| compound | symmetry | case | functional | remark | result |
|---|---|---|---|---|---|
| the reaction Al(CH3)3* → Al(CH3)2* + CH3* on Mo(321) precovered with 5.4 Al per nm² | - | 1.11 nm² cell | r²SCAN+rVV10//rev-vdW-DF2 | the same calculation in rev-vdW-DF2 missed its lab check on clean surfaces' barriers; an adsorbed state may be short-lived; it may split as it lands; the barrier may be too low, as DFT didn't follow the whole path | Ea from the adsorbed reactant 0.02 eV |
| surface dissociation step Hf(NH3)F2* + * → Hf(NH2)F2* + H* on Hf/N-terminated HfN(100) | - | - | harmonic transition-state theory on rev-vdW-DF2 | this method missed its lab check on barriers; the barrier may be too low, as DFT didn't follow the whole path | 200 °C forward rate constant, log10(k/s⁻¹) 7.4; 300 °C forward rate constant, log10(k/s⁻¹) 8.2; 400 °C forward rate constant, log10(k/s⁻¹) 8.7; log10 of the reverse reaction rate per site in s⁻¹ at unit coverages and 300 °C -0.7 |
| N vacancy complexed with added fluorine near the interface of a Si3N4 film with its Si(001) substrate | - | 0.3 Å deep in a-Si3N4, measured from interface 1 | TASK | one site in one model; shallow levels aren't counted; the defect moves or rebonds away from this site; includes a wider rearrangement of the stack; its depth differs with its charge | equilibrium trap charge state with EF at Ev of Si 2 e; stable charge state with the Fermi level at the conduction band minimum of Si 0.00 e |
| baddeleyite (zirconium oxide) | - | Pt replacing Zr (Pt_Zr), spin-polarized, total moment 1 μB at charge state -3 and 0 μB at charge state -4, not the lowest-energy structure but a metastable one at charge state -3 | hybrid DFT (HSE06) | it has rearranged away from the named sites; one charge is never the lowest (negative U); the host also self-traps holes; such values missed their lab check | emission FWHM at 0 K for hole capture in charge state -4 0.43 eV |
| Mn_3 on clean W-terminated WC(0001) | - | lowest-energy geometry found, no chemical reaction with the support | DFT (PBEsol) | the same calculation in r2SCAN+rVV10 missed its lab check | Eb = [n E_adatom/slab − E_cluster/slab − (n − 1) E_slab]/n 0.34 eV; adatom detachment energy (one atom, final state an isolated adatom) 0.80 eV; binding energy per atom relative to free atoms (positive = bound) 3.83 eV |
| monoclinic HfO2 | P21/c | N on O's site next to interstitial Cu, charge 0, on the O site with 4 Hf at 2.14 to 2.25 Å, atom: N with 1 Cu at 1.92 Å and 4 Hf at 2.16 to 2.27 Å, part of the defect | PBEsol ΔSCF on r²SCAN geometries | such values missed their lab check | N 1s core-level shift with respect to N_O in the -1 charge state 0.87 eV |
| a-SiO2 at a surface coverage of 4.1 OH/nm² | - | reaction O-H* + O-Ge(OH)3* → (O)2Ge(OH)2* + H2O (condensation; following O-H* + GeCl4 → O-GeCl3* + HCl and then O-GeCl3* + H2O → O-GeCl2(OH)* + HCl and then O-GeCl2(OH)* + H2O → O-GeCl(OH)2* + HCl and then O-GeCl(OH)2* + H2O → O-Ge(OH)3* + HCl; the grafted Ge is bonded to one O of the surface), slab area 1.45 nm² per cell | transition-state theory on HSE06-D3(BJ)//r²SCAN+rVV10 | not checked against measurements; one patch of a glass that a learned potential made | decadic logarithm of the unimolecular rate constant in s⁻¹ for barrier crossing at 100 °C 3.3; decadic logarithm of the unimolecular rate constant in s⁻¹ for barrier crossing at 200 °C 5.1; decadic logarithm of the unimolecular rate constant in s⁻¹ for barrier crossing at 300 °C 6.2; decadic logarithm of the unimolecular rate constant in s⁻¹ for barrier crossing at 400 °C 7.0 |
| zinc blende cadmium(II) telluride | F-43m, cubic | S replacing Te (S_Te), each chemical potential set to the energy per atom of the pure element | hybrid DFT (HSE06) | not checked against measurements | formation energy (EF = Eg/2) -0.24 eV; thermodynamically stable charge state at EF = E_VBM + Eg/2 0.00 e; formation energy at the VBM for charge state 0 -0.24 eV |
| diamond cubic Si | Fd-3m | Sb on Si's site next to interstitial Si, net spin 1 μB at charge +2 and 0 μB at charge +1 | HISS | it has rearranged away from the named sites; the pair isn't bound at some charges; such values missed their lab check | relaxation energy in charge state +2, from the equilibrium geometry of charge state +1 0.22 eV; dimensionless Huang–Rhys coupling constant S for the defect relaxing in charge state +2 from its charge +1 geometry 11; effective phonon frequency ħΩ for charge state +2 in the +2/+1 configuration coordinate diagram 21 meV; relaxation energy in charge state +1, from the equilibrium geometry of charge state +2 0.19 eV; dimensionless Huang–Rhys coupling constant S for the defect relaxing in charge state +1 from its charge +2 geometry 10; effective phonon frequency ħΩ for charge state +1 in the +2/+1 configuration coordinate diagram 19 meV |
| adsorbed CH3CH(CH3)NCCH3 on the Al/Cu-terminated (001) facet of the η2 phase of CuAl (lattice parameters a > c > b) | - | - | RPBE//rev-vdW-DF2 | the same calculation in rev-vdW-DF2 missed its lab check | formation energy w.r.t. CH4(g) + NH3(g) + H2(g) 4.82 eV |
| perovskite BaZrO3 with 2 Ga substituting for Zr and 1 O vacancy per 8 formula units | - | energetically lowest arrangement found, zero-stress geometry, Amm2, pseudocubic a ≤ b ≤ c (a shortest, c longest) | DFT (PBEsol) | not checked against measurements; includes local shifts around the defects | mean Zr polar displacement along the a axis 0.004 Å; average polar displacement of Zr along b 0.004 Å; site-averaged Zr polar displacement δc 0.000 Å; P_ion (formal charges) 0.5 μC/cm² |
| non-crystalline GeSe2 | - | reaction Ge-Se + H2 → Ge-H + H-Se of one molecule with one Ge-Se bond, transition structure for scission of a representative 2.36 Å bond in a 102° Ge–Se–Ge bridge, target Ge bound to 4 Se, departing Se to 2 Ge | r²SCAN+rVV10 | a learned potential made the glass | partial-Hessian imaginary frequency (remaining host atoms fixed) 765 1/cm; r(Ge_attacked–Se_leaving) 2.95 Å; Ge–H attack distance (target atom to the attacking atom of the molecule) 1.87 Å; H–H separation between the attacking and transferring atoms of the molecule 0.87 Å; d(Se_leaving–H_transferred) 2.01 Å |
| bare Cu(100) surface | - | intact adsorbed ZrCl4, at a coverage of 0.99/nm² | r²SCAN on r²SCAN+rVV10 geometries | - | surface work function in the presence of the adsorbate 4.81 eV |
| zinc blende AlN with Be on 8.33% of the cation sites and Sn on 8.33% of the cation sites | - | stress-free, one quasi-random Al40Be4Sn4N48 cell | r²SCAN+rVV10 | not checked against measurements | E − Ewz 21.3 meV per formula unit |
| thermal ALD of Ir on Ir(100) using IrF6 and H2O | - | doses: 10 Pa for 2 s then 100 Pa for 10 s, with 5 s purges | a mean-field microkinetic model on optB88-vdW//rev-vdW-DF2 (worse than guessing on published processes) | this model missed its lab check; etching, with solid IrO2 favoured; that may be false, as this functional puts deposition too far uphill | net growth per cycle (GPC) of Ir at 300 °C -0.81 atoms/nm² |
| 4H polytype of SiC (P6₃mc) with lead substituted for 6.25% of its silicon atoms (3.0×10²¹ dopants per cm³) | - | neutral dopant in a periodic supercell, hexagonal site with 4 C neighbors, undoped r2SCAN lattice parameters, 3m site symmetry, without SOC | LAK on r²SCAN geometries | not checked against measurements; another form is close in energy, and other methods may prefer it | ratio of doped to pristine conduction band velocity where EF would lie with one electron per dopant, corrected for the array's zone folding 0.95; conduction-band unfolding weight at the nominal Fermi energy for one electron per impurity 87 %; Pb contribution to the conduction band at the energy reached by filling it with one electron per dopant 3.4 %; projected weight of the undoped conduction band on the atom to be replaced, at the level one electron per dopant would reach 4.7 % |
| amorphous Si3N4 with 4.3 F and 4.3 NH per nm² | - | etch step (*N)2(*NH)SiF + COF2(g) → (*N)2SiF2 + *NH(COF) (COF2 breaking the Si-N back bond (to *NH)), at the Si that starts bonded to F at 1.59, N at 1.69, N at 1.80 and N at 1.84 Å, whose 1.69 Å bond breaks, 1.16 nm² cell | RPBE//r²SCAN+rVV10 | not checked against measurements; its edge-sharing tetrahedra may be unusually reactive; one patch of a glass that a learned potential made; one site of one small amorphous model; other bonds change too; the path runs on past a lower adduct; the surface is metastable, as it has a lower form | energy change on forming the product from the separated reactants 1.79 eV |
| amorphous In-Ga-Zn oxide (In:Ga:Zn = 2:1:3) | - | 12 non-hydroxyl O atoms (those within 4 Å of the defect) at interstitial H (charge +1; as a hydroxyl; nearest metals Zn at 2.4 Å, In at 2.5 Å, Zn at 2.7 Å, In at 2.7 Å and Ga at 3.0 Å) | DFT (r2SCAN) | not checked against measurements; a learned potential made the glass; includes a lasting rearrangement of the glass; without the cell's charged background, about 0.2 eV higher per unit of positive charge | mean initial-state O 1s core-level shift (CLS) in binding energy vs. the same atoms without the defect 0.12 eV |
| gas-phase oxidative addition of CH4 to IrH(CO)3 to form IrH2(CH3)(CO)3 | - | - | CCSD(T)//ωB97X-D3(BJ) | the same calculation in ωB97M-V missed its lab check on activation energies; its basis overbinds saddles with such heavy atoms, so the barrier is probably too low | singlet TS enthalpy relative to isolated reactants (T = 298 K) 89.9 kJ/mol |
| CuAu-I ordered InGaAs2 | - | Sc replacing Ga (Sc_Ga), In and Ga in alternate (001) planes (the real alloy is mostly random), charge 0, atom: As with 1 Ga at 2.45 Å, 1 Sc at 2.62 Å and 2 In at 2.62 Å, 2.6 Å from the defect | PBEsol ΔSCF on r²SCAN geometries | such values missed their lab check; one k-point can split like atoms by about 0.3 eV | As 3d core-level shift relative to the perfect crystal -0.27 eV |
| Si3H8(ads) → SiH3SiHSiH3(ads) + H(ads) on NbSi2(10-12) (Si termination, I precoverage 5.2 nm⁻²) | - | cell cross-section 1.53 nm^2 | rev-vdW-DF2 | this method missed its lab check on clean surfaces' barriers; the layer rearranges into a higher form than its reference, and a lower one may exist; any barrier to entering the layer is left out | ETS relative to the gas-phase reactant -0.16 eV |
| aqueous conversion of [Cu(C2H4NO2)(H2O)] (distorted T-shaped, singlet, ligand bound by 1 O on N and 1 carbonyl O, protonated at amide N) to [Cu(C2H4NO2)(H2O)2] (T-shaped, singlet, ligand bound by 1 amide N, protonated at O on N) | - | balanced by liquid water; ligand, in any protonation state: acetohydroxamate | ωB97M-V/SMD//B3LYP-D4 with no outer waters | not checked against measurements | standard free energy change ΔG° at 25 °C 13.9 kJ/mol |
| antipolar orthorhombic (Pbca) HfO2 with Sr on 3.12% of the cation sites and W on 3.12% of the cation sites | - | stress-free, one quasi-random Hf30SrWO64 cell | DFT (PBEsol) | not checked against measurements | minimum pseudocubic lattice parameter 5.004 Å; intermediate pseudocubic lattice constant 5.061 Å; longest pseudocubic lattice parameter 5.225 Å |
| O3 on bare (unpassivated) zincblende ZnS(110) | - | coverage 0.82 per nm², reacted: split into 3 × O (on S and Zn), 2 O-O bonds opened | ωB97M-V//r²SCAN+rVV10 | the same calculation in r2SCAN+rVV10 missed its lab check; other products may be lower | E_ads for reactive adsorption from the gas phase (negative if exothermic) -7.22 eV |